First-principles data

TiSi$_2$ in Fddd, interstitial hydrogen ($\mathrm{H_{i}}$) diffusion, no tunneling, with a the shortest axis and c the longest, in the fastest direction, along [010], under 1 bar of H2, as if the solution stayed dilute and no compound formed / PBEsol + harmonic transition-state theory on rescaled r2SCAN geometries and vibrations (remark: not checked against measurements) / log10 of the permeability in atoms/(m s) (100 °C) 8.4 / log10 of the permeability in atoms/(m s) (400 °C) 13.4 / log10 of the permeability in atoms/(m s) (800 °C) 15.7
gaseous RhCp(PF3), name: (cyclopentadienyl)(trifluorophosphine)rhodium / ωB97M-V//ωB97X-D3(BJ) (remark: not checked against measurements; a ground state's spin is unsure) / vertical ionization energy 7.13 eV / adiabatic ionization energy 6.79 eV / vertical electron affinity 1.21 eV / adiabatic electron affinity 1.76 eV
splitting of SiH$_3$-OH at its Si-O bond by HF with water as the solvent, 3 further explicit waters, etchant at 1 mol/L, associative path / ωB97M-V/SMD//B3LYP-D4 (remark: this method missed its lab check; the change with temperature is unreliable) / Gibbs energy barrier at 80 °C (largest rise from the reactants or any minimum reached first) 63.6 kJ/mol / log10 of the Eyring rate per bond in s⁻¹ (80 °C, 1 mol/L of etchant) 3.5
(101) surface of α-cristobalite SiO$_2$ with a single-silanol density of 4.9 nm⁻², surface O atom (bonded to Si, and to Ti of the adsorbate; 0.1 Å below the adsorbate-free surface's top heavy atom) beside reacted Ti(NEtMe)4 (turned into C12H33N4Ti (with H from the slab, on O)), coverage 0.61 per nm² / HSE06 ΔSCF on r2SCAN+rVV10 geometries (remark: its lab check passed, but had no case like this; other products may be lower) / core-level O 1s binding energy (from the vacuum level of the adsorbate-free surface, calibrated to one measured line) 535.67 eV / core-level O 1s binding-energy shift (relative to the substrate's own line) -2.28 eV
pristine am-InGaZnO$_4$ surface, surface O atom (bonded to H and 2 Ga; 0.4 Å below the adsorbate-free surface's top heavy atom) beside reacted H2S (split into SH (on Zn) and H (on O)), coverage 0.86 per nm² / r2SCAN on r2SCAN+rVV10 geometries (remark: one small patch, and a learned potential made the glass; other products may be lower) / Bader charge of O (ground state) -1.30 e / Bader charge of O (with the core hole, counting its charge) -0.95 e
gaseous Be2B4H16 in the saturated vapor over solid Be(BH4)2, chain structure, space group I41cd, 8 formula units per primitive cell / PBE0-D4//rev-vdW-DF2 (remark: the same calculation in rev-vdW-DF2 missed its lab check on differences between like compounds; melting and decomposition are ignored) / mole fraction (at the temperature where the vapor pressure is 1 Torr) 0.0032
W_6 on clean ZrN(100), unreacted with the surface / RPBE (remark: the same calculation in r2SCAN+rVV10 missed its lab check; the program warned about an electronic state) / energy of the heaped or upright form less the flat-lying form -1.30 eV
electron-impact cracking of PtO(OH)$_2$ gas to PtO(OH)⁺ + OH + 2e⁻ / B2GP-PLYP-D3(BJ)//ωB97X-D3(BJ) (remark: not checked against measurements) / thermochemical threshold energy at 0 K 11.70 eV
amorphous multicomponent oxide with In, Ga and Zn cations in a mole ratio of 3:1:1, In atom (neighbours O at 2.06, 2.10, 2.13 and 2.17 Å; H at 1.85 Å; nearest metal Ga at 3.10 Å; 1.85 Å from the defect) at an O vacancy holding one H (charge +1; as H on metal; the missing O was bonded to 2 In and 1 Zn; nearest metals In at 1.9 Å, In at 2.2 Å, Zn at 3.0 Å, Ga at 3.2 Å and In at 3.7 Å) / r2SCAN (remark: not checked against measurements; a learned potential made the glass; includes a lasting rearrangement of the glass; without the cell's charged background, about 0.2 eV higher per unit of positive charge; with the core hole its sign may differ) / initial-state In 1s binding-energy shift (relative to its element's mean in the defect-free film) 0.01 eV / initial-state In 1s binding-energy shift (relative to the same atom without the defect) 0.39 eV
parallel-stacked 4-layer MoS$_2$ with an AbA BcB AbA BcB sequence, sites lettered from the bottom, anions in capitals / rev-vdW-DF2 (remark: not checked against measurements) / lattice constant (fixed at the lone layer's) 3.163 Å / interlayer binding energy (per interface) 22.65 meV/Å² / electrostatic potential step (vacuum above minus below) -62.9 mV / out-of-plane 2D polarization (positive upward) -0.557 pC/m
InGaZnO$_4$:Ti (R3m, 11.1% substitution on the Ga site, [Ti] = 1.4×10²¹ cm⁻³), crystal with Ga and Zn in separate layers, periodic array of neutral dopants, at the undoped r2SCAN lattice, no spin-orbit coupling / r2SCAN (remark: the same calculation in HSE06 missed its lab check) / optical effective mass along c (undoped host with as many electrons in rigid bands) 0.519 m_e / optical effective mass perpendicular to c (undoped host with as many electrons in rigid bands) 0.444 m_e
amorphous In-Ga-Zn oxide (In:Ga:Zn = 2:1:2), O atom (bonded to 3 In; 3.20 Å from the defect) at interstitial H (charge +1; as a hydroxyl; nearest metals Zn at 2.4 Å, In at 2.5 Å, Ga at 2.5 Å, Ga at 2.5 Å and Zn at 2.6 Å) / HSE06 on r2SCAN geometries (remark: such values missed their lab check; a learned potential made the glass) / quadrupole coupling C_Q of ¹⁷O -4.12 MHz